ordered HgSe0.5S0.5 [P-4m2, no. 115], -3.6% biaxial strain in the (100) plane; revPBE+D3(BJ); total energy per atom referenced to zero strain: 14.46 meV atom⁻¹; average of the two in-plane principal stresses (tension taken as positive): -2.185 GPa
hcp Fe [P63/mmc], +1.12% shear strain between [1-100] and [11-20]; MEAM (force field); total energy per atom referenced to zero strain: -2.128 meV atom⁻¹; shearing stress: -0.943 GPa
GeSiC [Imm2, no. 44], -2% biaxial strain in the (001) plane; PET-OMat-S (machine-learned potential); total energy per atom referenced to zero strain: 6.824 meV atom⁻¹; average of the two in-plane principal stresses (tension taken as positive): -3.752 GPa
monoclinic sodium hydroxide, +2% biaxial strain in the (001) plane, other dimensions held; PET-MAD-S 1.6 (machine-learned potential); total energy per atom referenced to zero strain: 2.701 meV atom⁻¹; average of the two in-plane principal stresses (tension taken as positive): 2.013 GPa
Ge2SiN4 [P21/m, no. 11], +0.75% biaxial strain in the (001) plane; DFT-LDA; total energy per atom referenced to zero strain: 1.616 meV atom⁻¹; average of the two in-plane principal stresses (tension taken as positive): 3.026 GPa
Mg2TiSiO6 [R3, no. 146], +3% uniaxial strain along [0001]; DFT-LDA; total energy per atom referenced to zero strain: 7.213 meV atom⁻¹; uniaxial normal stress (compression negative): 8.129 GPa
ordered Si0.5Ge0.5 [Amm2, no. 38], +2.4% biaxial strain in the (100) plane, other dimensions held; GFN1-xTB (tight binding); total energy per atom referenced to zero strain: 13.74 meV atom⁻¹; average of the two in-plane principal stresses (tension taken as positive): 3.684 GPa
NbW2Mo3S6Se6 [P-62m], -3% uniaxial strain along [0001]; rev-vdW-DF2; total energy per atom referenced to zero strain: 3.755 meV atom⁻¹; uniaxial normal stress (compression negative): -2.109 GPa
Ru4GeSi3 [R3], +2% biaxial strain in the (0001) plane; PET-OMAD-S (machine-learned potential); total energy per atom referenced to zero strain: 12.09 meV atom⁻¹; average of the two in-plane principal stresses (tension taken as positive): 7.177 GPa
ordered Sn0.75Si0.25 [P-4m2, no. 115], +1.6% uniaxial strain along [110]; GFN1-xTB (tight binding); total energy per atom referenced to zero strain: 1.016 meV atom⁻¹; uniaxial normal stress (compression negative): 0.676 GPa
kesterite CZTS, +1.5% uniaxial strain along [100]; PET-OMAD-S+D3(BJ) (machine-learned potential); total energy per atom referenced to zero strain: 0.538 meV atom⁻¹; uniaxial normal stress (compression negative): 0.641 GPa
germanium selenide (GeSe), 2D slab, +4.8% uniaxial strain along a shortest lattice vector, other dimensions held; DFT-LDA; total energy per atom referenced to zero strain: 15.78 meV atom⁻¹; uniaxial stress as force per unit width (positive for tension): 2.457 N/m